{"formula": "Ti4MoSi3", "sg": "Cmmm", "case": "at 2 GPa", "xc": "rMS-RPBEl", "calculated band-gap energy [eV]": 0.00}
{"formula": "Nb2CSe2", "sg": "R-3m", "xc": "r2SCAN+D3(BJ)", "a [angstrom]": 3.319, "cell parameter along the c axis [angstrom]": 27.21, "mass density [g/cm3]": 6.825, "average nearest-neighbor distance [angstrom]": 2.391}
{"formula": "tetragonal RhPt₂Cu₄Ni", "sg": "I4/mmm", "case": "ε_biax = -1% in the (001) plane", "xc": "HISS+SOC", "calculated band-gap energy [eV]": 0.00}
{"formula": "monoclinic In₅GaSe₆", "sg": "Cm", "case": "ε_biax = +2% in the (001) plane, all other strains zero", "xc": "HSE06+D3", "average nearest-neighbor distance [angstrom]": 2.612, "shortest bond length from Se to its first coordination sphere [angstrom]": 2.481, "longest Se bond length in the first coordination shell [angstrom]": 2.681}
{"formula": "tetragonal Fe₆GaMg", "sg": "P4/mmm", "xc": "SevenNet-0 (machine-learned potential)", "wavenumber of the lowest-lying optical phonon at the Brillouin zone centre (negative if imaginary) [cm^-1]": -69.59}
{"formula": "tetragonal Sc₅Zn₄Al", "sg": "P4/mmm", "xc": "LDA+SOC", "N(E) within ~0.2 eV of EF [states/eV per atom]": 0.872}
{"formula": "cubic NbSTe", "sg": "F4̄3m", "xc": "PBEsol", "remark": "doubtful: the cell is unstable against strain in DFT", "elastic constant C11 [GPa]": 17.52, "elastic constant C12 [GPa]": 57.19, "elastic constant C44 [GPa]": -15.25}
{"formula": "tetragonal Hf₂FePdP₂", "sg": "P4̄m2", "xc": "LDA", "calculated band-gap energy [eV]": 0.69}
{"formula": "tetragonal Ga₂PAs", "sg": "P4/mmm", "xc": "r2SCAN", "N(E) within ~0.2 eV of EF [states/eV per atom]": 0.470, "mean carrier speed at the Fermi energy [10⁵ m/s]": 7.553}
{"formula": "tetragonal LaAg₂SbO₂Se₂", "sg": "P4mm", "xc": "SevenNet-0 (machine-learned potential)", "mean atomic volume [Å³ per atom]": 19.9}
{"formula": "Ga2S2Te", "sg": "I41md", "case": "-2% biaxial strain in the (110) plane", "xc": "AM05", "calculated band-gap energy [eV]": 2.08}
{"formula": "IrBO3", "sg": "R-3c", "xc": "DD-r2SCANH", "calculated Eg^dir [eV]": 3.511}
{"formula": "Y3AgO", "sg": "P4/mbm", "xc": "PBEsol", "remark": "without LO-TO splitting", "maximum zone-center phonon frequency (no LO-TO splitting) [cm^-1]": 372}
{"formula": "WO3", "sg": "P4/nmm", "case": "+0.75% shear strain between [001] and [100]", "xc": "HSE06", "remark": "doubtful: two programs disagree under PBEsol", "average nearest-neighbor distance [angstrom]": 1.816, "shortest bond length from W to its first coordination sphere [angstrom]": 1.740, "longest W bond length in the first coordination shell [angstrom]": 2.215}
{"formula": "monoclinic ZrSn₂PtSe₈", "sg": "P2/m", "case": "under an applied pressure of 1 GPa", "xc": "HSE06+D3", "calculated Eg^dir [eV]": 0.942}
{"formula": "Ag7AuGa2Sb", "sg": "Cm", "xc": "LDA", "N(E) within ~0.4 eV of EF [states/eV per atom]": 0.317}
{"formula": "monoclinic C₆H₄BrNO", "sg": "P2₁", "case": "under an applied pressure of 8 GPa", "xc": "rVV10", "calculated Eg^dir [eV]": 0.660}
{"formula": "cubic Ti₆AgAu", "sg": "Pm3̄", "xc": "LDA", "remark": "doubtful: it includes the strain energy of another functional's geometry", "formation energy per atom [eV atom⁻¹]": -0.23}
{"formula": "tetragonal Rh₈CuNi", "sg": "P4/mmm", "case": "under an applied pressure of 4 GPa", "xc": "PBEsol", "N(E) within ~0.2 eV of EF [states/eV per atom]": 1.336}
{"formula": "orthorhombic ZnSiP₂", "sg": "Pna2₁", "case": "uniaxial strain ∥ [100]: +0.75%", "xc": "LDA", "calculated band-gap energy [eV]": 1.46, "measured": "unstrained ZnSiP2 (chalcopyrite, I-42d): band gap 2.1 eV"}
{"formula": "ZrAu2Al", "sg": "P63/mmc", "case": "-0.8% biaxial strain in the (0001) plane", "xc": "PBEsol", "N(E) within ~0.2 eV of EF [states/eV per atom]": 0.515, "strain energy [meV per atom]": 1.965, "mean biaxial stress (tension positive) [GPa]": -2.172}
{"formula": "Bi-IV", "xc": "r2SCAN", "N(E) within ~0.2 eV of EF [states/eV per atom]": 0.514}
{"formula": "MnP-type MoAs", "sg": "Pnma", "case": "sheared by +6.75% between the [001] and [010] axes", "xc": "rMS-RPBEl", "N(E) within ~0.2 eV of EF [states/eV per atom]": 0.545}
{"formula": "monoclinic Pd₂GeS₆", "sg": "C2/m", "xc": "PBEsol+DMFT", "calculated band-gap energy [eV]": 0.49}
{"formula": "orthorhombic OF₂", "sg": "Pnma", "case": "under an applied pressure of 8 GPa", "xc": "rev-vdW-DF2", "calculated Eg^dir [eV]": 1.891}
{"formula": "orthorhombic Hf₂CoPd₃Ge₃", "sg": "Amm2", "xc": "SevenNet-l3i5 (machine-learned potential)", "remark": "doubtful: it relaxed to a cell whose proportions differ from the given one's by over 8%", "modulus of rigidity (Hill average) [GPa]": 31.23, "Young's modulus E in the Hill approximation [GPa]": 87.70, "Poisson's ratio (Voigt–Reuss–Hill average)": 0.404, "polycrystalline longitudinal sound velocity [km s⁻¹]": 4.237, "polycrystalline transverse sound velocity [km s⁻¹]": 1.698, "θD from the mean sound velocity [K]": 226.1}
{"formula": "tetragonal Rb₂ZnSnTe₄", "sg": "I4̄2m", "case": "uniaxial strain ∥ [001]: -1.5%", "xc": "HSE06", "a [angstrom]": 8.976, "cell parameter along the c axis [angstrom]": 7.149, "mass density [g/cm3]": 4.990, "average nearest-neighbor distance [angstrom]": 2.939, "shortest bond length from Sn to its first coordination sphere [angstrom]": 2.760, "longest Sn bond length in the first coordination shell [angstrom]": 2.760}
{"formula": "monoclinic MnNi₂", "sg": "P2₁/m", "case": "uniaxial strain ∥ [100]: -1.5%", "xc": "HSE12s", "remark": "doubtful: the cells may be in different spin or electronic states, so their differences needn't come from the stated change", "N(E) within ~0.4 eV of EF [states/eV per atom]": 0.300, "spin polarisation of the electronic states near the Fermi level [%]": -5.57, "maximum site-projected spin moment [μB]": 4.235}
{"formula": "Li2Sn3GeTe6", "sg": "C2/m", "xc": "PBEsol", "mean atomic volume [Å³ per atom]": 26.9}
{"formula": "hexagonal TiMoS₄", "sg": "P6̄m2", "case": "ε_biax = +2% in the (0001) plane, all other strains zero", "xc": "r2SCAN+D3(BJ)", "calculated band-gap energy [eV]": 0.00}
{"formula": "orthorhombic Tl₂PdF₃I", "sg": "Amm2", "xc": "HSE06", "mass density [g/cm3]": 6.858, "average nearest-neighbor distance [angstrom]": 2.318, "a [angstrom]": 3.997, "b [angstrom]": 10.40, "cell parameter along the c axis [angstrom]": 8.143, "⟨d⟩ from the Tl site to its 6 NNs [angstrom]": 2.964}
{"formula": "C2H10N2Se5", "sg": "P21212", "xc": "HSE06+D3(BJ)", "calculated band-gap energy [eV]": 1.41}